The recoil ejection of O from the surface of surface obtained by adding 7.9 O atoms per nm² to bare Ru(0001) (outermost O atom with 3 O-Ru bonds to the surface, 5.819 eV recoil along the outward surface normal, 0.76 nm² cell, 0 K, single trajectory) was studied in r2SCAN molecular dynamics, where its atomic-sphere-projected spin magnetic moment of the oxygen at 6.74 fs into the trajectory equals 0.00 μB, its atomic-sphere-projected spin magnetic moment of the oxygen at 15.64 fs into the trajectory equals 0.95 μB, its atomic-sphere-projected spin magnetic moment of the oxygen at 29.13 fs into the trajectory equals 1.28 μB, its atomic-sphere-projected spin magnetic moment of the oxygen at 43.7 fs into the trajectory equals 1.41 μB and its atomic-sphere-projected spin magnetic moment of the oxygen at 67.7 fs into the trajectory equals 1.49 μB.

The recoil ejection of O from the surface of rearranged form of fluorinated wurtzite ZnO(10-10), with F (single recoil event of 7.915 eV, O knocked outward at 0° to the surface normal, starting 1.75 Å below the highest atom, 4 O-Zn bonds to the substrate, 1.34 nm² supercell at 0 K) was studied in r2SCAN molecular dynamics, where its atomic-sphere-projected spin magnetic moment of the oxygen at 73.95 fs into the trajectory equals 1.56 μB and its atomic-sphere-projected spin magnetic moment of the oxygen at 94.95 fs into the trajectory equals 1.57 μB.

Within r2SCAN molecular dynamics, the recoil ejection of O from the surface of Pt(111), with a quarter layer of O in fcc hollows (2×2) (outermost O atom with 3 O-Pt bonds to the surface, 4.428 eV recoil along the outward surface normal, 1.07 nm² cell, 0 K, single trajectory) is found to have an atomic-sphere-projected spin magnetic moment of the oxygen at 7.76 fs into the trajectory of 0.00 μB, an atomic-sphere-projected spin magnetic moment of the oxygen at 18.26 fs into the trajectory of 1.19 μB, an atomic-sphere-projected spin magnetic moment of the oxygen at 34.55 fs into the trajectory of 1.38 μB and an atomic-sphere-projected spin magnetic moment of the oxygen at 55.55 fs into the trajectory of 1.48 μB.

Within r2SCAN molecular dynamics, the recoil ejection of O from the surface of reconstructed bare monoclinic ZrO2(001) (outermost O atom with 2 O-Zr bonds to the surface, 10.22 eV recoil along the outward surface normal, 1.07 nm² cell, 0 K, single trajectory) is found to have an atomic-sphere-projected spin magnetic moment of the oxygen at 4.99 fs into the trajectory of 0.00 μB, an atomic-sphere-projected spin magnetic moment of the oxygen at 10.82 fs into the trajectory of 0.00 μB, an atomic-sphere-projected spin magnetic moment of the oxygen at 16.99 fs into the trajectory of 0.78 μB, an atomic-sphere-projected spin magnetic moment of the oxygen at 26.04 fs into the trajectory of 1.01 μB, an atomic-sphere-projected spin magnetic moment of the oxygen at 37.22 fs into the trajectory of 1.18 μB and an atomic-sphere-projected spin magnetic moment of the oxygen at 50.97 fs into the trajectory of 1.31 μB.